[r2SCAN shifted to the HSE06 gap] Sn2Zn2NaCs3 (Pm): long-wavelength limit of the optical refractive index n_∞ = 3.19, high-frequency dielectric constant = 10.2, refractive index at a wavelength of 589 nm = 3.13, optical anisotropy Δn in the long-wavelength limit = 0.721, optical birefringence at 589 nm = 0.801, absorption threshold for vertical transitions at α = 1 μm⁻¹ = 0.76 eV